{"compound": "interstitial H in amorphous In2O3 (in cells of 150 atoms)", "system": "realization no. 5 of the 150-atom cell", "method": "r2SCAN + transition-state theory", "remark": "a learned potential made the glass; the activation energy is too high, to judge by measurements on In-Ga-Zn oxides", "lg(D / cm² s⁻¹) at 100 °C for q = +1": -17.0, "lg(D / cm² s⁻¹) at 200 °C for q = +1": -13.6, "lg(D / cm² s⁻¹) at 300 °C for q = +1": -11.5, "lg(D / cm² s⁻¹) at 400 °C for q = +1": -10.0}